DFT results

[LAK on r2SCAN geometries] a-InGaZnO₄, In atom (bonded to 5 O; 3.38 Å from the defect) at an O vacancy (charge +2; the missing O was bonded to 1 Ga and 2 Zn; nearest metals Zn at 1.9 Å, Ga at 2.1 Å, Zn at 2.6 Å, Zn at 2.8 Å and Zn at 3.3 Å) (remark: such values missed their lab check, which had only other elements; a learned potential made the glass): indium-115 quadrupolar coupling C_Q = -173 MHz
[r2SCAN with HSE06 band edges + a polaron self-interaction correction] rutile TiO2 (P42/mnm), interstitial Li, in the growth that favours it most, with chemical potentials relative to the elements of -1.84 eV for Li (remark: a lower state may be missing; not checked against measurements): E_f(q = 0, EF = E_VBM) = 0.82 eV
[r2SCAN] wurtzite gallium mononitride (P6₃mc, hexagonal), Hᵢ-B_Ga, charge +1, Cs symmetry, local vibrational mode: the 3rd highest of 13: ω_harm = 934 cm^-1, harmonic frequency with the defect's H replaced by D = 923 cm^-1, mode wavenumber in the harmonic approximation (defect B as B-10 rather than B-11) = 962 cm^-1
[r2SCAN] zinc-blende aluminium arsenide (F4̄3m, cubic), Ni_Al center (remark: this charge state isn't settled): QTAIM charge of the Ni atom with the defect in the 0 charge state = 0.42 e